{"compound": "MnAlO3", "space_group": "R-3", "method": "SevenNet-0 (machine-learned potential)", "remark": "not the ground state", "average volume per atom [Å3/atom]": 9.8}
{"compound": "tetragonal Sn2TiZrSe2", "space_group": "P4mm", "system": "P = 4 GPa", "method": "r2SCAN meta-GGA", "electronic density of states near the Fermi level (within about 0.2 eV) [states/eV per atom]": 0.355}
{"compound": "rhombohedral TaLaMg2O6", "space_group": "R-3", "system": "P = 5 GPa", "method": "HSE06 hybrid DFT", "calculated energy gap [eV]": 5.96}
{"compound": "orthorhombic La2BaO4", "space_group": "Cmcm", "system": "uniaxial strain ∥ [100]: +1.5%", "method": "vdW-DF2", "calculated smallest valence-to-conduction band gap at the same k-point [eV]": 2.860}
{"compound": "monoclinic C8H18As2O4", "space_group": "C2/m", "method": "r2SCAN+D3(BJ)", "remark": "doubtful", "direction-averaged hole mass mh (harmonic mean) [m₀]": 4.075}
{"compound": "monoclinic germanium(IV) iodide", "space_group": "C2/c", "method": "r2SCAN+D3(BJ)", "electron band mass [m₀]": 1.49}
{"compound": "CoPtPd2", "space_group": "I-4m2", "method": "EAM (force field)", "Hill shear modulus [GPa]": 69.24, "Young's modulus (Voigt–Reuss–Hill average) [GPa]": 190.1, "C11 [GPa]": 301.8, "C12 [GPa]": 222.1, "C13 [GPa]": 222.1, "C33 [GPa]": 308.4}
{"compound": "tetragonal Co4PbSrC4", "space_group": "I422", "method": "DFT (PBEsol)", "electronic density of states near the Fermi level (within about 0.2 eV) [states/eV per atom]": 0.535}
{"compound": "tetragonal Ga2Ag2Y", "space_group": "I4/mmm", "system": "fixed YAg2Si2 cell", "method": "DFT-LDA", "electronic density of states near the Fermi level (within about 0.2 eV) [states/eV per atom]": 0.569}
{"compound": "triclinic CuAu2AsO4", "space_group": "P1", "method": "r2SCAN meta-GGA", "remark": "doubtful: the gap is so narrow that the bands may be inverted", "electron band mass [m₀]": 0.72}
{"compound": "tetragonal WZn3N4", "space_group": "I-42m", "method": "MACE-MPA-0 (machine-learned potential)", "C44 [GPa]": 81.32, "Poisson's ratio (Voigt–Reuss–Hill average)": 0.310, "longitudinal acoustic velocity (polycrystalline average) [km/s]": 5.444, "isotropic aggregate VS [km/s]": 2.854, "Debye characteristic temperature from elastic data [K]": 409.6}
{"compound": "TaGeNi12Ga2", "space_group": "I4/mmm", "system": "-4.5% biaxial strain in the (001) plane, other dimensions held", "method": "r2SCAN meta-GGA", "calculated energy gap [eV]": 0.00}
{"compound": "paramelaconite (Cu4O3)", "system": "+1.5% [100] uniaxial strain, lateral dimensions fixed", "method": "PBEsol+DMFT", "highest long-lived on-site d-electron moment in the paramagnetic (PM) phase [Bohr magnetons]": 0.848, "instantaneous d-shell moment (maximum over sites) [Bohr magnetons]": 0.948}
{"compound": "trigonal W5Ti4", "space_group": "P-3m1", "method": "HSE06 hybrid DFT", "electronic density of states near the Fermi level (within about 0.2 eV) [states/eV per atom]": 0.891}
{"compound": "tetragonal Ni4Ta3", "space_group": "I4/mmm", "system": "ε_biax = +1.6% in the (110) plane, all other strains zero", "method": "DFT (PBEsol)", "electronic density of states near the Fermi level (within about 0.2 eV) [states/eV per atom]": 0.520, "E(ε) − E(0) [meV per atom]": 11.44, "average in-plane normal stress (+ tensile, − compressive) [GPa]": 8.093}
{"compound": "HfIr", "space_group": "P4/mmm", "method": "MS2", "average volume per atom [Å3/atom]": 16.9}
{"compound": "MnI3", "space_group": "P63/mcm", "method": "SCAN", "highest spin magnetic moment among all atomic sites [Bohr magnetons]": 4.071}
{"compound": "orthorhombic HgAg2SiS2Se2", "space_group": "Fmm2", "method": "DFT (PBEsol)", "remark": "doubtful: the gap is so narrow that the bands may be crossed or inverted", "calculated smallest valence-to-conduction band gap at the same k-point [eV]": 0.271}
{"compound": "tetragonal In3WHf4", "space_group": "P4/mmm", "method": "DFT (PBEsol)", "electronic density of states near the Fermi level (within about 0.2 eV) [states/eV per atom]": 0.701}
{"compound": "rhombohedral Al5Ni2Co2Ru", "space_group": "R3m", "method": "DFT-LDA", "net spin moment [μB/atom]": 0.03}
{"compound": "tetragonal Ru5ZrSi4", "space_group": "P4/mmm", "system": "[001], [100] shear strain component = +3.38%", "method": "HSE06 hybrid DFT", "calculated energy gap [eV]": 0.00}
{"compound": "monoclinic MnSc2Mg2S6", "space_group": "C2/m", "method": "MACE-MPA-0 (machine-learned potential)", "incompressibility [GPa]": 59}
{"compound": "Y2ScAlN4", "space_group": "Pmmm", "method": "r2SCAN meta-GGA", "average volume per atom [Å3/atom]": 12.6}
{"compound": "orthorhombic SnGe3Se3Te", "space_group": "Amm2", "system": "ε_biax = +2% in the (100) plane, all other strains zero", "method": "mBJ", "calculated smallest valence-to-conduction band gap at the same k-point [eV]": 0.711}